DFT results

gaseous W(SiH3)2Cp2 by ωB97X-D3(BJ) -> μ 5.70 D
gaseous Ti(OiPr), name: isopropoxotitanium by ωB97M-V without VV10//ωB97X-D3(BJ) (remark: a ground state's spin is unsure) -> dipole moment μ 0.78 D
gaseous ZrCl3(NiPr2) by PBE0-D3(BJ) -> μ 4.34 D, E(HOMO) -7.25 eV, calculated HOMO–LUMO gap 5.40 eV, ZPE 520.9 kJ mol⁻¹, S° at T = 298 K 535 J/(mol K), strongest infrared absorption peak, harmonic wavenumber 402 cm^-1
gaseous Ca(dmae)2, dmae: 2-dimethylaminoethoxo by PBE0-D3(BJ) -> μ 4.69 D, E(HOMO) -5.81 eV, calculated HOMO–LUMO gap 5.32 eV, ZPE 752.8 kJ mol⁻¹, S° at T = 298 K 541 J/(mol K), strongest infrared absorption peak, harmonic wavenumber 1168 cm^-1
gaseous SiEtF3, name: ethyltrifluorosilane by ωB97M-V without VV10//ωB97X-D3(BJ) -> dipole moment μ 2.55 D
an isolated pair of neutral In and Ta atoms, lowest electronic state found, positive if the Ta end is positive by scalar-relativistic r2SCAN -> electric dipole moment μ(r = 0.4 Å) -0.10 D, electric dipole moment μ(r = 0.45 Å) 1.75 D, electric dipole moment μ(r = 0.5 Å) 3.42 D, electric dipole moment μ(r = 0.6 Å) 4.39 D, electric dipole moment μ(r = 0.7 Å) 4.23 D, electric dipole moment μ(r = 0.8 Å) 3.55 D
gaseous Mg(SiH3)2, name: bis(silyl)magnesium by ωB97M-V without VV10//ωB97X-D3(BJ) -> dipole moment μ 0.00 D
gaseous Sn(hmds)(C7H11N2) (C7H11N2 has SMILES CN(C)Cc1ccc[n-]1), from the crystal with space group P21/c, 4 formula units per primitive cell by rev-vdW-DF2 -> μ 4.16 D, mean bond length ⟨d(Sn–N)⟩ 2.256 Å
beryllium–silicon neutral-atom pair in isolation, lowest electronic state found, positive if the Si end is positive by scalar-relativistic r2SCAN -> electric dipole moment μ(r = 1.2 Å) -0.53 D, electric dipole moment μ(r = 1.3 Å) -1.07 D, electric dipole moment μ(r = 1.4 Å) -1.46 D, electric dipole moment μ(r = 1.5 Å) -1.70 D, electric dipole moment μ(r = 1.6 Å) -1.85 D, electric dipole moment μ(r = 1.8 Å) -1.99 D
gaseous HfEt(NMe2)3 by PBE0-D3(BJ) -> μ 1.33 D, E(HOMO) -5.97 eV, calculated HOMO–LUMO gap 5.66 eV, ZPE 806.6 kJ mol⁻¹, S° at T = 298 K 608 J/(mol K), strongest infrared absorption peak, harmonic wavenumber 2969 cm^-1
gaseous MoMeF2, name: difluoro(methyl)molybdenum by ωB97M-V without VV10//ωB97X-D3(BJ) -> dipole moment μ 1.66 D
helium–tantalum neutral-atom pair in isolation, lowest electronic state found, positive if the Ta end is positive by scalar-relativistic r2SCAN -> electric dipole moment μ(r = 1.4 Å) -0.57 D, electric dipole moment μ(r = 1.5 Å) -0.86 D, electric dipole moment μ(r = 1.6 Å) -0.29 D, electric dipole moment μ(r = 1.8 Å) -0.51 D, electric dipole moment μ(r = 2 Å) -1.39 D, electric dipole moment μ(r = 2.2 Å) -1.26 D
an isolated pair of neutral F and K atoms, lowest electronic state found, positive if the K end is positive by scalar-relativistic r2SCAN -> electric dipole moment μ(r = 0.4 Å) -1.03 D, electric dipole moment μ(r = 0.45 Å) 0.70 D, electric dipole moment μ(r = 0.5 Å) 0.70 D, electric dipole moment μ(r = 0.6 Å) 0.72 D, electric dipole moment μ(r = 0.7 Å) -0.30 D, electric dipole moment μ(r = 0.8 Å) -0.52 D
gaseous Sn(dmp)2, dmp: 3-dimethylaminopropyl by PBE0-D3(BJ) -> μ 0.72 D, E(HOMO) -4.66 eV, calculated HOMO–LUMO gap 4.45 eV, ZPE 880.6 kJ mol⁻¹, S° at T = 298 K 541 J/(mol K), strongest infrared absorption peak, harmonic wavenumber 2983 cm^-1
gaseous CuCp(vtms), vtms: vinyltrimethylsilane by PBE0-D3(BJ) -> μ 2.00 D, E(HOMO) -5.81 eV, calculated HOMO–LUMO gap 4.96 eV, ZPE 625.8 kJ mol⁻¹, S° at T = 298 K 527 J/(mol K), strongest infrared absorption peak, harmonic wavenumber 869 cm^-1
gaseous [La(SH)3]2 by PBE0-D3(BJ) -> μ 0.80 D, E(HOMO) -7.24 eV, calculated HOMO–LUMO gap 4.84 eV, ZPE 140.5 kJ mol⁻¹, S° at T = 298 K 597 J/(mol K), strongest infrared absorption peak, harmonic wavenumber 282 cm^-1